single interstitial Nb atom in a-TiN, relaxed from the largest voids, mean over sites
functional: r2SCAN meta-GGA
remark: not checked against measurements; a learned potential made the glass; the glass settled further at some sites
solution energy referenced to bulk Nb: -0.23 eV

H–I bond scission of HI* to H* + I* over the Si termination of TaSi2(10-12)
functional: rev-vdW-DF2
remark: not checked against measurements; the surface itself rearranges
Δ_rE for separately adsorbed species: -1.67 eV

monoclinic HfO2 in P21/c, C on Hf's site, neutral, C relaxed off the site, like an interstitial beside a vacancy, 1e20 defects/cm³
functional: PBEsol (partly with r2SCAN force constants) + T-matrix and Boltzmann transport
remark: the same calculation in r2SCAN missed its lab check; the host's anharmonic force constants fit less well than usual
mean phonon-defect scattering rate at 1.5 THz (mass perturbation only): 0.90 ns⁻¹
mean phonon-defect scattering rate at 2 THz (mass perturbation only): 2.7 ns⁻¹
mean phonon-defect scattering rate at 3 THz (mass perturbation only): 14 ns⁻¹
mean phonon-defect scattering rate at 4 THz (mass perturbation only): 39 ns⁻¹
mean phonon-defect scattering rate at 6 THz (mass perturbation only): 52 ns⁻¹
mean phonon-defect scattering rate at 8 THz (mass perturbation only): 16 ns⁻¹

Σ53 (6-41)[11-2] symmetric tilt grain boundary in fcc Rh
functional: DFT (PBEsol)
remark: the same calculation in r2SCAN missed its lab check
grain boundary formation energy: 1.638 J/m^2

am-Ga2O3, Ga atom (with a share of the trapped electrons; neighbours O at 1.88, 1.96, 1.97 and 2.18 Å; nearest metal Ga at 2.41 Å; 3.43 Å from the defect) at interstitial H (charge -1; as a hydroxyl; nearest metals Ga at 2.2 Å, Ga at 2.7 Å, Ga at 3.0 Å, Ga at 3.2 Å and Ga at 3.3 Å)
functional: r2SCAN ΔSCF
remark: not checked against measurements; a learned potential made the glass; metals trap two of the electrons, and in HSE06 such forms are almost never as stable as charge +1; includes a lasting rearrangement of the glass; without the cell's charged background, about 0.2 eV higher per unit of positive charge
XPS chemical shift ΔE_b of the Ga 2p level relative to its mean in the defect-free film: -0.83 eV

clean Si(100)-p(2×2) asymmetric-dimer surface after addition of 10.2 Cl/nm², one impact of a neutral 25 eV Ar atom, incident along the normal, on a line that passes 1.95 Å from Cl 1.1 Å below the top and 1.75 Å from Si 4.3 Å below the top, slab at 0 K, depths below the host's highest atom, negative above it
functional: r2SCAN molecular dynamics
remark: one trajectory, not a mean
nearest-neighbor distance of the projectile at t = 39.2 fs: 2.60 Å
nearest-neighbor distance of the projectile at t = 46.1 fs: 2.31 Å
nearest-neighbor distance of the projectile at t = 68.2 fs: 1.84 Å
nearest-neighbor distance of the projectile at t = 76.8 fs: 1.92 Å
nearest-neighbor distance of the projectile at t = 233.4 fs: 2.81 Å
nearest-neighbor distance of the projectile at t = 380.4 fs: 2.99 Å

electron-induced dipolar dissociation of gaseous CHCl2I into Cl⁻ and CHClI⁺
functional: r2SCAN-D4//ωB97X-D3(BJ)
remark: not checked against measurements
E_th (thermochemical, 0 K): 7.43 eV

N_O defect in amorphous InGaZnO4, at an O site originally bonded to Ga at 1.90 Å, Zn at 2.13 Å, In at 2.18 Å, In at 2.25 Å, Fermi level at the conduction band minimum, against ½N2 and ½O2
functional: HSE06 hybrid DFT
remark: a learned potential made the glass; not checked against measurements, and a related check on crystals missed; one site in one model
formation energy of the defect in the +1 charge state: 5.77 eV
formation energy of the defect in the -1 charge state: 3.81 eV